With r²SCAN, we obtain for Al$_{4}$Co$_{2}$Ni in I4/mmm (remark: not an altermagnet) a current spin polarization along the optimal direction of 0.00 %, a maximum altermagnetic spin splitting of 0.00 eV and an average AM spin splitting of 0.000 eV.
Calculations on iron monoxide in P2$_{1}$/c with r2SCAN+U (remark: not an altermagnet) yield a current spin polarization along the optimal direction of 0.00 %, a maximum altermagnetic spin splitting of 0.00 eV and an average AM spin splitting of 0.000 eV.
With r2SCAN+U, we obtain for cobaltous oxide in P4$_{2}$/mnm a current spin polarization along the optimal direction of 0.00 %, a maximum altermagnetic spin splitting of 0.00 eV, an average AM spin splitting of 0.000 eV and a stabilization energy of the best altermagnetic state over the best non-altermagnetic state of -17.3 meV per magnetic atom.
With r²SCAN, we obtain for Fe$_{2}$O$_{5}$Zr in C2/c (remark: not an altermagnet) a current spin polarization along the optimal direction of 0.00 %, a maximum altermagnetic spin splitting of 0.00 eV and an average AM spin splitting of 0.000 eV.
With r²SCAN, we obtain for FeLiN$_{2}$Sr$_{2}$ in P4$_{2}$/mmc (remark: not an altermagnet) a current spin polarization along the optimal direction of 0.00 %, a maximum altermagnetic spin splitting of 0.00 eV and an average AM spin splitting of 0.000 eV.
Calculations on B$_{4}$Fe$_{3}$MnPd in P4$_{2}$mc with r²SCAN yield a current spin polarization along the optimal direction of 7 %, a maximum altermagnetic spin splitting of 0.60 eV, an average AM spin splitting of 0.154 eV and a stabilization energy of the best altermagnetic state over the best non-altermagnetic state of 4.1 meV per magnetic atom.
With r²SCAN, we obtain for BaMn2Sb2 in I4/mmm a current spin polarization along the optimal direction of 0.00 %, a maximum altermagnetic spin splitting of 0.00 eV and an average AM spin splitting of 0.000 eV.
Calculations on Mn2Co2Al4B in P4/mmm with r²SCAN (remark: not an altermagnet) yield a current spin polarization along the optimal direction of 0.00 %, a maximum altermagnetic spin splitting of 0.00 eV and an average AM spin splitting of 0.000 eV.
Calculations on Al$_{8}$Co$_{4}$Y in I4/mmm with r²SCAN (remark: not an altermagnet) yield a current spin polarization along the optimal direction of 0.00 %, a maximum altermagnetic spin splitting of 0.00 eV and an average AM spin splitting of 0.000 eV.
With r2SCAN+U, we obtain for Cu$_{2}$O$_{3}$Zn in F222 (remark: not an altermagnet) a current spin polarization along the optimal direction of 0.00 %, a maximum altermagnetic spin splitting of 0.00 eV and an average AM spin splitting of 0.000 eV.
Calculations on Cu$_{2}$MoO$_{5}$ in Cmce with r2SCAN+U (remark: not an altermagnet) yield a current spin polarization along the optimal direction of 0.00 %, a maximum altermagnetic spin splitting of 0.00 eV and an average AM spin splitting of 0.000 eV.
Calculations on Cu$_{3}$O$_{4}$Sr in P4/mmm with r2SCAN+U (remark: not an altermagnet) yield a current spin polarization along the optimal direction of 0.00 %, a maximum altermagnetic spin splitting of 0.00 eV and an average AM spin splitting of 0.000 eV.
Calculations on O$_{4}$TcZr in I$\bar{4}$m2 with r²SCAN (remark: not an altermagnet) yield a current spin polarization along the optimal direction of 0.00 %, a maximum altermagnetic spin splitting of 0.00 eV and an average AM spin splitting of 0.000 eV.
Calculations on CoGeSbV$_{2}$ in P$\bar{6}$m2 with r²SCAN yield a current spin polarization along the optimal direction of 0.00 %, a maximum altermagnetic spin splitting of 0.28 eV and an average AM spin splitting of 0.025 eV.
With r2SCAN+U, we obtain for O$_{4}$Ti$_{3}$ in P4$_{2}$/mnm (remark: not an altermagnet) a current spin polarization along the optimal direction of 0.00 %, a maximum altermagnetic spin splitting of 0.00 eV and an average AM spin splitting of 0.000 eV.
Calculations on pyr-ferric fluoride with r2SCAN+U yield a current spin polarization along the optimal direction of 0.00 %, a maximum altermagnetic spin splitting of 0.00 eV, an average AM spin splitting of 0.000 eV and a stabilization energy of the best altermagnetic state over the best non-altermagnetic state of 0.0 meV per magnetic atom.